Calculated properties

CdIn2SnP4 in I-4 was studied in DD-RSH-CAM with spin-orbit coupling, where its computed electronic band gap equals 1.18 eV.
Within DFT (r2SCAN), LaBeGe in P63/mmc is found to have a ρ of 5.82 g/cm3, a decomposition energy ΔE_d (compound minus competing phases) of -18 meV/atom, an E_coh of 4.56 eV/atom and a total density of states (TDOS) at E_F of 0.48 per eV per atom.
ZnBe2SeS2 in Cmc21 was studied in r2SCAN+rVV10, where its formation energy from the elements equals -1.05 eV/atom.
Within DFT-PBEsol, SrLaNiCuGe2N2 in Pmm2 is found to have a formation energy from the elements of -0.72 eV/atom.
kyawthuite (BiSbO4) was studied in the study of doping limits (r2SCAN+rVV10, against HSE06's band edges), where its p-type doping limit relative to the valence band maximum equals 1.06 eV and its n-type pinning energy below the CBM equals 0.12 eV.
Sn3O4 in Pbcn was studied in hybrid DFT (HSE06), where its computed minimum direct energy gap equals 2.48 eV and its computed band gap with SOC equals 2.37 eV. Experimentally, Sn3O4 (phase not stated) has an optical gap of 2.73 eV (microwave-hydrothermal flower-like microspheres).
Sc4W4C7 in R3m was studied in DFT (r2SCAN) (remark: with spin-orbit coupling), where its decomposition energy ΔE_d (compound minus competing phases) equals 31 meV/atom.
A neutral Te vacancy in IrOsSbTeS2 in Pca21 (Te-rich) was studied in r2SCAN+rVV10, where its formation enthalpy equals 4.48 eV.